Calculated properties

DFT-PBEsol gives a single Mo adatom on one layer of pseudomorphic Pd on Cu(100) (remark: the same calculation in r2SCAN+rVV10 missed its lab check on metal adatoms; the adatom is metastable, as it's lower once it enters or rearranges the surface; the adatom is partly embedded, or the surface buckles under it; functionals disagree on its spin; the added element's arrangement is assumed) an adsorption energy relative to the free atom (negative = bound) of -4.440 eV.